Calculated properties

amorphous Al2O3 with 7.2 OH per nm², C atom (bonded to 3 H and C; C-C 1.49 Å) of intact adsorbed acetone, coverage 0.90 per nm²; HSE06 ΔSCF on r2SCAN+rVV10 geometries (remark: one small patch, and a learned potential made the glass; the surface is metastable, as it has a lower form); C 1s core-electron binding energy (CEBE) from the adsorbate-free substrate's vacuum level on a scale anchored to one measured line 291.70 eV
Si₀.₅Ge₀.₅(100)-(2×1) with the dangling bond of every dimer atom saturated by one H, C atom (in C2H5O2; bonded to H, 2 O and C) of reacted acetic acid (turned into C2H5O2 (with H from the slab, on Si)), areal coverage of 0.82 per square nanometer; HSE06 ΔSCF on r2SCAN+rVV10 geometries (remark: one random arrangement of the alloy; other products may be lower); C 1s core-electron binding energy (CEBE) from the adsorbate-free substrate's vacuum level on a scale anchored to one measured line 292.65 eV
clean Si(100)-p(2×2) surface with asymmetric dimers, C atom (bonded to 2 C and O) of intact adsorbed acetylacetone (enol), areal coverage of 0.85 per square nanometer; HSE06 ΔSCF on r2SCAN+rVV10 geometries (remark: at best metastable, as a reacted form is lower; less sure, as electrons probably drifted into a level that the hole pulls down); C 1s core-electron binding energy (CEBE) from the adsorbate-free substrate's vacuum level on a scale anchored to one measured line 291.06 eV
dried amorphous SiO2, with strained, exposed Si and 1.4 free OH per nm², C atom (bonded to H, N and C, and to Si of the surface) of intact adsorbed pyrrole, coverage 0.69 per nm²; r2SCAN ΔSCF on r2SCAN+rVV10 geometries (remark: its lab check passed, but had no case like this; one small patch, and a learned potential made the glass; the surface is metastable, as it has a lower form); C 1s core-electron binding energy (CEBE) from the adsorbate-free substrate's vacuum level on a scale anchored to one measured line 292.09 eV